Relaxed structures from a DFT study of these cases:
- a regular Si-Si bond with added O near the interface of Si4O5N2 on Si(001)
- a regular Si-Si bond near the interface of Si4O5N2 on Si(001)

They can include metastable forms and reference structures, such as a clean host or a free molecule. Learned potentials proposed many of the starting structures, and made any amorphous part.

A periodic cell (H6N22O55Si154, charge +2), relaxed in HSE06:
237
Lattice="11.5491 0 0 0 11.5491 0 -0.5436 -0.5228 28.8671" pbc="T T T"
O 10.922 7.196 0.178
O 0.42 11.338 0.286
O 3.352 11.35 0.347
O 5.148 5.833 0.393
Si 10.326 11.4 0.478
O 5.845 2.979 0.584
Si 9.29 3.812 0.574
Si 4.6 7.365 0.618
Si 4.994 11.234 0.57
Si 2.006 3.555 0.654
Si 4.776 4.329 0.858
Si 9.473 7.437 0.984
Si 2.291 7.518 1.02
Si 1.871 11.334 1.097
O 5.623 7.962 1.731
Si 5.71 1.627 1.843
Si 9.652 1.784 1.804
Si 9.586 9.564 1.946
Si 1.576 5.53 2.034
Si 1.854 1.819 2.208
Si 9.235 5.512 2.218
Si 5.569 9.544 2.246
Si 1.844 9.395 2.343
Si 5.21 4.988 3.015
Si 7.679 1.747 3.232
Si 3.854 1.859 3.403
Si 11.404 1.869 3.427
Si 7.638 9.608 3.368
Si 11.243 5.591 3.476
Si 11.367 9.464 3.498
Si 7.414 5.568 3.671
Si 3.267 5.806 3.677
Si 3.722 9.562 3.685
Si 7.602 -0.076 4.77
Si 11.325 7.543 4.841
Si 7.502 7.649 4.793
Si 11.402 11.457 4.767
Si 3.761 -0.011 4.878
Si 7.621 3.575 4.857
Si 3.826 3.705 4.875
Si 11.412 3.718 4.862
Si 3.626 7.664 5.044
Si 1.768 -0.04 6.145
Si 5.691 -0.095 6.182
Si 9.505 -0.094 6.164
Si 1.795 3.76 6.209
Si 5.637 7.583 6.243
Si 9.414 7.563 6.199
Si 5.725 3.676 6.266
Si 9.517 3.678 6.255
Si 1.661 7.628 6.28
Si 9.451 9.525 7.53
Si 1.723 9.597 7.541
Si 1.791 1.82 7.562
Si 5.651 1.758 7.608
Si 9.501 1.763 7.606
Si 5.673 5.644 7.585
Si 9.452 5.642 7.575
Si 1.777 5.679 7.594
Si 5.619 9.534 7.563
Si -0.12 1.792 8.948
Si 3.705 1.77 8.925
Si -0.164 5.647 8.945
Si 3.721 5.655 8.938
Si 3.656 9.535 8.882
Si 7.545 9.528 8.921
Si 11.373 9.562 8.912
Si 7.566 1.766 8.955
Si 7.561 5.646 8.973
Si -0.144 -0.12 10.34
Si 3.67 -0.141 10.3
Si 7.537 -0.138 10.343
Si -0.146 3.705 10.295
Si 3.703 3.692 10.268
Si 7.54 3.691 10.284
Si -0.137 7.631 10.256
Si 3.68 7.628 10.258
Si 7.548 7.611 10.283
Si 1.79 3.67 11.643
Si 5.614 3.697 11.634
Si 9.46 3.653 11.616
Si 9.491 7.636 11.615
Si 5.601 7.684 11.613
Si 1.785 -0.152 11.711
Si 5.575 -0.139 11.675
Si 9.474 -0.122 11.694
Si 1.767 7.583 11.657
Si 9.504 5.635 12.824
Si 5.548 5.711 12.84
Si 5.571 1.776 13.026
Si 1.768 5.605 12.959
Si 1.759 1.774 13.074
Si 9.454 1.783 13.069
Si 1.821 9.475 13.09
Si 5.626 9.54 13.117
Si 9.467 9.515 13.073
Si 7.532 5.787 14.023
Si -0.202 5.449 14.244
Si 3.706 5.684 14.303
Si -0.174 1.721 14.449
Si 7.487 1.736 14.385
Si 3.684 1.826 14.447
Si -0.139 9.428 14.4
Si 3.725 9.468 14.534
Si 7.567 9.641 14.511
Si 7.334 3.874 15.274
Si -0.12 7.37 15.526
Si 7.534 7.554 15.57
Si 3.617 3.823 15.744
Si -0.184 -0.231 15.808
Si 3.733 -0.091 15.82
Si -0.261 3.627 15.835
Si 3.741 7.476 15.867
Si 7.614 -0.003 16.06
Si 9.063 3.862 16.745
Si 5.63 4.452 16.791
Si 9.482 7.085 16.763
Si 5.786 6.802 16.932
Si 1.691 6.878 16.922
Si 1.744 0.192 17.022
H 1.725 1.691 17.012
Si 1.708 4.377 17.065
Si 5.566 -0.033 17.324
N 9.288 5.433 17.396
Si 9.671 -0.043 17.47
O 8.29 2.761 17.768
O 1.376 7.835 18.224
O 5.347 10.121 18.215
O 6.039 3.948 18.333
N 5.631 1.349 18.438
N 9.744 7.638 18.401
O 9.44 10.233 18.448
O 10.239 1.107 18.521
O 1.983 3.711 18.547
O 6.285 6.986 18.485
Si 6.893 2.594 18.605
Si 9.688 6.013 18.933
Si 1.837 -0.05 19.359
O 11.117 5.452 19.446
Si 9.364 8.939 19.413
N 3.548 -0.1 19.623
O 3.402 8.67 19.561
Si 4.411 9.942 19.555
Si 1.799 8.372 19.681
Si 4.525 1.324 19.804
N 1.037 1.488 19.94
Si 7.126 7.056 19.869
Si 10.864 1.312 20.022
Si 1.91 3.041 20.026
N 7.786 8.656 20.025
N 1.178 9.989 20.046
O 7.397 2.284 20.103
N 8.467 5.913 20.102
N 3.463 2.521 20.589
O 1.337 7.105 20.674
O 10.359 9.026 20.743
Si 0.429 5.705 20.8
O 5.387 9.694 20.817
O 7.532 -0.331 20.86
O 10.605 -0.011 20.902
O 10.135 2.48 20.882
H 6.127 6.82 20.915
O 1.306 4.299 20.962
Si 6.985 9.715 21.086
Si 7.026 1.167 21.24
Si -0.114 10.186 21.163
N 5.348 1.165 21.358
Si 8.994 5.613 21.697
N 10.721 5.863 22.008
H 2.884 0.513 22.109
Si 3.858 1.608 22.085
Si 9.238 2.641 22.24
O 8.624 4.127 22.203
O 7.972 1.644 22.459
O 8.073 6.632 22.555
O 7.248 9.2 22.618
O 0.513 10.351 22.667
Si 7.187 7.737 23.3
O 5.612 7.3 23.373
O 10.158 2.388 23.541
O 3.916 2.024 23.678
H 1.25 4.734 23.658
Si 10.912 6.116 23.694
O 10.753 7.681 24.117
Si 0.972 10.849 24.157
N 0.811 5.409 24.268
O 3.217 7.981 24.341
O 2.471 -0.088 24.391
H 7.037 4.305 24.391
O 9.614 5.465 24.444
O 0.013 0.496 24.66
Si 4.694 7.404 24.692
Si 3.554 0.997 24.918
Si 10.433 1.61 24.916
N 7.791 7.665 24.91
N 0.867 9.425 25.106
N 7.112 4.841 25.245
Si 8.37 6.022 25.311
O 4.888 0.213 25.406
O 4.617 5.936 25.435
Si 10.9 8.698 25.366
Si 2.175 8.429 25.519
O 9.772 9.844 25.471
O 9.154 0.859 25.575
N 5.356 8.532 25.815
Si 1.313 5.492 25.9
O 10.896 2.736 25.975
Si 7.037 8.76 26.012
N 7.252 10.484 26.008
O 3.06 1.875 26.209
O 2.462 4.399 26.249
Si 5.752 5.085 26.241
O 1.782 7.006 26.197
Si 8.879 10.96 26.235
Si 5.889 -0.201 26.614
O 2.932 9.293 26.647
O 10.906 7.882 26.765
N 8.885 6.137 26.929
Si 3.329 3.271 26.994
N 5.065 3.622 26.968
N 0.004 5.197 26.989
Si 4.419 8.985 27.157
Si -0.477 3.581 27.318
O 6.389 1.164 27.365
Si 10.473 6.465 27.426
O 6.329 5.972 27.475
O 7.435 8.346 27.538
N 5.084 10.419 27.848
O 9.206 10.999 27.835
Si 6.105 2.626 27.914
Si 7.659 6.779 27.934
O 0.566 2.727 28.212
O 4.305 7.774 28.206
O 9.833 3.685 28.328
O 7.415 3.323 28.476
H 1.251 7.211 28.518
N 2.98 3.25 28.725

A periodic cell (H6N22O55Si154, charge +1, net moment 1 μB), relaxed in HSE06:
237
Lattice="11.5491 0 0 0 11.5491 0 -0.5436 -0.5228 28.8671" pbc="T T T"
O 10.948 7.237 0.164
O 5.055 5.897 0.254
O 0.424 11.351 0.295
O 3.351 11.357 0.348
O 5.827 2.965 0.536
Si 10.331 11.41 0.495
Si 9.307 3.828 0.571
Si 4.577 7.416 0.6
Si 4.997 11.275 0.583
Si 2.031 3.581 0.671
Si 4.804 4.4 0.812
Si 9.508 7.448 0.995
Si 2.284 7.544 1.033
Si 1.874 11.352 1.112
O 5.625 7.979 1.709
Si 9.641 1.796 1.811
Si 5.677 1.686 1.866
Si 9.593 9.573 1.962
Si 1.686 5.541 2.075
Si 1.854 1.834 2.221
Si 9.337 5.519 2.223
Si 5.574 9.559 2.237
Si 1.847 9.413 2.358
Si 5.372 4.802 2.98
Si 7.658 1.779 3.237
Si 11.396 1.871 3.434
Si 7.637 9.619 3.372
Si 3.829 1.897 3.452
Si 11.329 5.575 3.489
Si 11.373 9.463 3.515
Si 7.474 5.601 3.595
Si 3.407 5.674 3.707
Si 3.733 9.558 3.692
Si 7.59 -0.058 4.765
Si 7.582 3.623 4.835
Si 11.345 7.528 4.845
Si 7.52 7.644 4.777
Si 11.393 11.457 4.778
Si 3.744 -0.009 4.882
Si 11.388 3.701 4.896
Si 3.677 3.707 4.965
Si 3.658 7.613 4.988
Si 1.757 -0.068 6.162
Si 5.678 -0.093 6.182
Si 9.489 -0.097 6.167
Si 5.66 3.684 6.232
Si 5.644 7.573 6.226
Si 9.422 7.553 6.193
Si 1.73 3.664 6.293
Si 9.471 3.67 6.252
Si 1.698 7.579 6.256
Si 1.727 9.55 7.529
Si 5.62 9.523 7.549
Si 9.45 9.512 7.526
Si 1.734 1.754 7.627
Si 5.633 1.77 7.595
Si 9.478 1.757 7.611
Si 1.754 5.638 7.599
Si 5.66 5.633 7.575
Si 9.441 5.633 7.575
Si 3.69 1.752 8.928
Si 3.707 5.64 8.931
Si 3.656 9.518 8.874
Si 7.539 9.516 8.915
Si 11.373 9.536 8.905
Si -0.165 1.747 8.987
Si 7.541 1.757 8.952
Si 7.546 5.638 8.967
Si 11.371 5.639 8.952
Si 3.665 -0.16 10.299
Si 7.523 -0.151 10.339
Si -0.162 3.688 10.297
Si 3.692 3.678 10.265
Si 7.529 3.682 10.281
Si -0.156 7.616 10.263
Si 3.668 7.612 10.253
Si 7.536 7.6 10.28
Si -0.169 -0.16 10.359
Si 9.446 3.642 11.617
Si 1.779 3.658 11.641
Si 5.604 3.685 11.631
Si 9.473 7.625 11.619
Si 5.588 7.671 11.61
Si 1.775 -0.169 11.71
Si 5.566 -0.157 11.676
Si 9.452 -0.15 11.704
Si 1.756 7.572 11.655
Si 9.489 5.623 12.826
Si 5.539 5.699 12.838
Si 5.563 1.763 13.023
Si 1.758 5.593 12.957
Si 1.75 1.76 13.07
Si 9.443 1.768 13.066
Si 1.81 9.462 13.091
Si 5.616 9.525 13.119
Si 9.446 9.496 13.085
Si 7.52 5.776 14.026
Si -0.213 5.44 14.242
Si 3.697 5.673 14.301
Si -0.184 1.71 14.445
Si 7.478 1.725 14.385
Si 3.676 1.814 14.443
Si -0.151 9.418 14.4
Si 3.715 9.455 14.535
Si 7.552 9.625 14.521
Si 7.325 3.863 15.277
Si -0.129 7.36 15.526
Si 7.523 7.54 15.578
Si 3.61 3.811 15.742
Si -0.191 -0.239 15.807
Si 3.728 -0.101 15.818
Si -0.27 3.618 15.831
Si 3.734 7.464 15.867
Si 7.607 -0.013 16.061
Si 9.056 3.854 16.745
Si 5.62 4.441 16.793
Si 9.475 7.075 16.765
Si 5.777 6.79 16.939
Si 1.684 6.868 16.918
Si 1.739 0.186 17.018
H 1.72 1.686 17.012
Si 1.7 4.367 17.059
Si 5.561 -0.041 17.323
N 9.28 5.424 17.402
Si 9.666 -0.05 17.47
O 8.285 2.753 17.77
O 1.375 7.826 18.222
O 5.343 10.114 18.219
O 6.03 3.94 18.337
N 5.628 1.341 18.439
N 9.74 7.63 18.404
O 10.233 1.102 18.523
O 1.975 3.705 18.545
O 6.277 6.976 18.494
O 9.44 10.227 18.451
Si 6.888 2.587 18.604
Si 9.682 6.005 18.936
Si 1.833 -0.055 19.353
O 11.112 5.445 19.449
Si 9.363 8.932 19.415
N 3.544 -0.106 19.625
O 3.4 8.664 19.565
Si 4.408 9.937 19.558
Si 1.796 8.366 19.677
Si 4.521 1.318 19.803
N 1.033 1.483 19.939
Si 7.123 7.052 19.875
Si 10.858 1.308 20.022
Si 1.906 3.036 20.023
N 7.783 8.652 20.026
N 1.174 9.984 20.036
O 7.392 2.283 20.103
N 8.464 5.91 20.109
N 3.461 2.519 20.583
O 1.335 7.099 20.673
O 10.359 9.021 20.745
Si 0.426 5.7 20.802
O 5.386 9.691 20.819
O 7.529 -0.331 20.857
O 10.601 -0.017 20.9
O 10.131 2.475 20.885
H 6.126 6.819 20.924
O 1.304 4.294 20.961
Si 6.985 9.714 21.087
Si 7.023 1.166 21.241
Si -0.112 10.183 21.16
N 5.344 1.163 21.356
Si 8.994 5.616 21.706
N 10.722 5.862 22.01
H 2.88 0.518 22.105
Si 3.855 1.611 22.082
Si 9.237 2.642 22.247
O 8.623 4.128 22.208
O 7.97 1.643 22.458
O 8.075 6.641 22.556
O 7.256 9.207 22.618
O 0.531 10.359 22.654
Si 7.195 7.748 23.31
O 5.621 7.315 23.381
O 10.157 2.393 23.545
O 3.917 2.036 23.668
H 1.258 4.76 23.663
Si 10.916 6.134 23.696
O 10.748 7.706 24.089
Si 0.991 10.857 24.147
N 0.821 5.441 24.268
O 3.231 7.994 24.339
O 2.489 -0.08 24.383
H 7.05 4.317 24.402
O 9.62 5.484 24.447
O 0.03 0.505 24.639
Si 4.707 7.425 24.706
Si 3.567 1.011 24.917
Si 10.457 1.621 24.922
N 7.8 7.681 24.917
N 0.877 9.431 25.086
N 7.121 4.86 25.251
Si 8.378 6.038 25.324
Si 10.906 8.713 25.348
O 4.912 0.239 25.393
O 4.631 5.958 25.446
Si 2.188 8.444 25.516
O 9.785 9.863 25.465
O 9.184 0.874 25.593
N 5.365 8.563 25.819
Si 1.33 5.509 25.905
O 10.953 2.745 25.963
Si 7.047 8.778 26.023
N 7.269 10.5 26.007
O 3.068 1.889 26.2
O 2.473 4.407 26.231
O 1.807 7.023 26.201
Si 8.895 10.972 26.247
Si 5.762 5.101 26.254
Si 5.912 -0.168 26.61
O 2.94 9.344 26.617
O 10.924 7.886 26.735
N 8.899 6.156 26.935
Si 3.339 3.284 26.997
N 5.079 3.633 26.96
N 0.017 5.209 26.985
Si 4.421 9.045 27.152
O 6.449 1.198 27.325
Si -0.457 3.59 27.317
Si 10.491 6.481 27.422
O 6.348 5.997 27.475
O 7.45 8.363 27.545
N 5.086 10.476 27.843
O 9.217 10.997 27.843
Si 6.119 2.637 27.918
Si 7.677 6.796 27.951
O 0.572 2.754 28.235
O 4.293 7.85 28.205
O 9.814 3.666 28.273
O 7.405 3.361 28.507
H 1.246 7.237 28.531
N 2.993 3.258 28.715

A periodic cell (H6N22O55Si154), relaxed in HSE06:
237
Lattice="11.5491 0 0 0 11.5491 0 -0.5436 -0.5228 28.8671" pbc="T T T"
O 10.899 7.274 0.144
O 3.29 11.283 0.318
O 0.383 11.352 0.31
Si 10.29 11.41 0.506
Si 9.25 3.813 0.569
Si 4.537 7.504 0.645
Si 4.924 11.129 0.611
Si 5.145 3 0.708
Si 2.184 3.566 0.682
O 5.131 5.994 0.666
Si 9.463 7.439 0.988
Si 2.243 7.598 1.008
Si 1.836 11.344 1.12
Si 9.551 1.778 1.822
O 5.475 7.995 1.902
O 5.618 3.953 1.954
Si 1.804 5.548 2.047
Si 9.548 9.571 1.961
Si 5.464 1.268 2.151
Si 1.835 1.822 2.237
Si 5.503 5.548 2.232
Si 9.38 5.518 2.222
Si 5.51 9.607 2.294
Si 1.806 9.426 2.389
Si 7.559 1.723 3.253
Si 11.346 1.865 3.414
Si 11.401 5.568 3.431
Si 7.609 9.665 3.385
Si 7.467 5.718 3.512
Si 11.327 9.461 3.524
Si 3.696 1.749 3.624
Si 3.603 5.678 3.585
Si 3.67 9.609 3.752
Si 7.489 3.681 4.72
Si 7.579 -0.048 4.815
Si 11.351 7.511 4.826
Si 7.537 7.686 4.783
Si 11.355 11.459 4.787
Si 3.704 3.73 4.9
Si 11.375 3.712 4.861
Si 3.667 7.593 4.945
Si 3.63 -0.06 5.063
Si 5.655 -0.103 6.22
Si 9.471 -0.093 6.197
Si 1.751 3.701 6.228
Si 5.644 3.7 6.21
Si 9.404 3.713 6.156
Si 1.707 7.573 6.231
Si 5.641 7.593 6.212
Si 9.433 7.574 6.19
Si 1.655 -0.094 6.263
Si 9.417 5.64 7.546
Si 9.458 9.516 7.545
Si 1.719 1.805 7.613
Si 5.624 1.791 7.587
Si 9.451 1.811 7.569
Si 1.74 5.642 7.583
Si 5.645 5.648 7.556
Si 1.692 9.511 7.565
Si 5.615 9.515 7.571
Si 3.678 1.771 8.916
Si 7.533 1.778 8.941
Si 11.351 5.645 8.931
Si 3.695 5.651 8.918
Si 3.644 9.52 8.881
Si 7.538 9.515 8.923
Si 11.356 9.522 8.94
Si 11.36 1.801 8.96
Si 7.531 5.648 8.952
Si -0.174 -0.127 10.332
Si 3.657 -0.144 10.288
Si 7.523 -0.135 10.327
Si -0.177 3.713 10.299
Si 3.683 3.693 10.258
Si 7.52 3.698 10.275
Si -0.175 7.603 10.277
Si 3.657 7.615 10.255
Si 7.531 7.601 10.282
Si 1.772 3.674 11.634
Si 5.596 3.697 11.625
Si 9.434 3.659 11.617
Si 9.461 7.623 11.63
Si 5.581 7.676 11.607
Si 1.766 -0.148 11.695
Si 5.563 -0.143 11.664
Si 9.453 -0.132 11.691
Si 1.746 7.575 11.656
Si 9.481 5.629 12.839
Si 5.535 5.708 12.838
Si 5.562 1.774 13.016
Si 1.757 5.602 12.96
Si 1.748 1.776 13.063
Si 9.441 1.781 13.06
Si 1.802 9.477 13.079
Si 5.614 9.537 13.109
Si 9.447 9.51 13.074
Si 7.512 5.786 14.031
Si -0.213 5.45 14.243
Si 3.697 5.681 14.302
Si -0.183 1.724 14.438
Si 7.478 1.736 14.38
Si 3.675 1.825 14.437
Si -0.153 9.432 14.396
Si 3.712 9.467 14.524
Si 7.554 9.636 14.512
Si 7.326 3.872 15.278
Si -0.124 7.373 15.523
Si 7.528 7.553 15.578
Si 3.614 3.819 15.74
Si -0.188 -0.222 15.804
Si 3.731 -0.092 15.81
Si -0.264 3.628 15.828
Si 3.739 7.476 15.864
Si 7.616 -0.004 16.053
Si 9.064 3.866 16.739
Si 5.624 4.451 16.792
Si 9.483 7.083 16.762
Si 5.784 6.801 16.94
Si 1.69 6.879 16.915
Si 1.744 0.193 17.016
H 1.727 1.693 17.016
Si 1.705 4.376 17.056
Si 5.571 -0.033 17.307
N 9.292 5.432 17.404
Si 9.676 -0.034 17.472
O 8.296 2.762 17.761
O 1.388 7.836 18.222
O 5.357 10.12 18.204
O 6.039 3.949 18.335
N 5.642 1.35 18.421
N 9.759 7.637 18.399
O 9.462 10.234 18.444
O 10.237 1.113 18.537
O 1.981 3.711 18.54
O 6.292 6.978 18.495
Si 6.899 2.597 18.595
Si 9.7 6.014 18.937
Si 1.845 -0.051 19.351
Si 9.381 8.939 19.407
O 11.13 5.455 19.452
Si 4.426 9.945 19.546
N 3.559 -0.1 19.605
O 3.419 8.671 19.559
Si 1.814 8.371 19.678
Si 4.537 1.324 19.785
N 1.046 1.487 19.939
Si 7.142 7.062 19.875
Si 10.871 1.313 20.035
Si 1.921 3.039 20.018
N 7.799 8.665 20.01
N 1.192 9.988 20.04
O 7.408 2.299 20.092
N 8.487 5.924 20.114
N 3.478 2.52 20.567
O 1.358 7.103 20.671
O 10.376 9.023 20.737
O 7.554 -0.313 20.83
Si 0.445 5.705 20.807
O 5.409 9.707 20.804
O 10.62 -0.017 20.905
O 10.154 2.477 20.909
H 6.143 6.832 20.921
O 1.323 4.297 20.957
Si 7.009 9.733 21.071
Si 7.044 1.18 21.228
Si -0.095 10.181 21.166
N 5.365 1.163 21.331
Si 9.016 5.635 21.717
N 10.749 5.867 22.019
H 2.901 0.507 22.073
Si 3.875 1.601 22.064
O 8.639 4.144 22.209
Si 9.254 2.658 22.268
O 7.985 1.656 22.45
O 8.086 6.67 22.544
O 7.295 9.24 22.599
O 0.538 10.339 22.661
Si 7.211 7.784 23.303
O 5.627 7.391 23.352
O 3.948 2.02 23.639
O 10.158 2.426 23.579
H 1.247 4.706 23.72
Si 10.95 6.14 23.712
O 10.797 7.72 24.074
Si 1 10.86 24.15
O 2.501 -0.083 24.348
H 7.066 4.351 24.327
N 0.838 5.42 24.305
O 3.218 8.045 24.332
O 9.633 5.515 24.44
O 0.041 0.519 24.611
Si 4.7 7.472 24.675
Si 3.576 1.009 24.899
Si 10.48 1.634 24.947
N 7.819 7.713 24.903
N 0.882 9.454 25.119
N 7.106 4.918 25.161
Si 8.373 6.06 25.302
Si 10.908 8.728 25.343
O 4.891 0.211 25.402
O 4.602 5.992 25.364
O 9.788 9.881 25.447
Si 2.189 8.454 25.538
O 9.205 0.881 25.599
N 5.37 8.579 25.806
O 11.006 2.726 26.004
Si 1.322 5.505 25.959
Si 7.051 8.79 26.019
N 7.269 10.504 26.004
O 3.037 1.92 26.123
Si 5.732 5.111 26.158
O 1.791 7.03 26.203
Si 8.892 10.981 26.247
O 2.452 4.432 26.396
Si 5.924 -0.135 26.62
O 10.886 7.885 26.714
O 2.955 9.305 26.664
N 5.086 3.641 26.77
N 8.858 6.14 26.925
Si 3.393 3.258 27.002
N -0.027 5.22 26.997
O 6.528 1.254 27.192
Si 4.457 9.05 27.164
Si -0.444 3.589 27.36
O 6.29 5.984 27.419
Si 10.444 6.488 27.412
O 7.433 8.344 27.537
O 9.205 10.985 27.842
Si 6.054 2.664 27.861
Si 7.616 6.765 27.934
N 5.092 10.495 27.867
O 4.412 7.849 28.233
O 0.654 2.856 28.274
O 9.795 3.569 28.274
O 7.34 3.376 28.539
H 1.165 7.321 28.528
N 3.164 2.951 28.721
